First-principles data

CaMnO3 [R-3, No. 148]; r²SCAN; largest atomic moment: 2.51 μB; magnetisation: 0.00 T; lead of parallel spins over the best other order: -39.4 meV per magnetic atom [experiment: CaMnO3 (orthorhombic perovskite, Pnma): ordered moment 2.75 μB (for Mn)]
FeRhF8 [C2/m, No. 12]; r2SCAN+U; density: 4.01 g/cm³; energy above competing phases: 80 meV/atom
RbZn4P3 [P4/mmm, No. 123]; HSE06; computed band gap: 0.99 eV
ThSn2O6 [P-31m, No. 162]; r2SCANh; formation energy: -2.58 eV per atom